Computed values

cubic ZrN (0 0 1) surface, 15.9 Å film
functional: PBEsol
WF: 2.4 eV
experimental value: ZrN (Fm-3m): work function 3.9 eV

GaAlPSb (11-20) surface (space group R3m), 4.1 Å film
functional: PET-OMAD-S (machine-learned potential)
E_surf: 0.6 J m⁻²

Ge5SSe2Te2 (space group Cm), (010) surface, 8.0 Å film
functional: PBEsol
ionisation energy: 4.7 eV

ordered GaSe0.75S0.25 (space group P3m1), neutral S vacancy (VS), 32-atom cell
functional: PBE+D3(BJ)
average displacement of first-nearest-neighbor atoms away from the defect site: -0.152 Å
largest atomic shift in the host crystal: 0.152 Å